Calculated properties

When W2Te3Se3 (P-1) is calculated with mBEEF (remark: doubtful: it includes the strain energy of another functional's geometry), the mixing energy relative to WTe<sub>3</sub> and WSe<sub>3</sub> in the Cmcm structure is 16.96 meV/atom.